We ran r²SCAN+rVV10 on the reaction O-H* + MoO2Cl2 → O-MoO2Cl* + HCl at a full inhibitor layer of (dimethylamino)trimethylsilane (bound by SiMe3(NMe2) + H* → SiC3H9* + C2H7N; 2.8 per nm²), less one molecule per cell, on amorphous SiO₂ surface with an OH density of 4.1 nm⁻² (lateral cell area: 1.45 nm²) (remark: one patch of a glass that a learned potential made; the slab has a lower form) and found that its reacting H-Cl distance at the transition state is 1.47 Å, its reacting Mo-O distance at the transition state is 2.02 Å, its reacting O-H distance at the transition state is 1.32 Å and its reacting Mo-Cl distance at the transition state is 2.77 Å.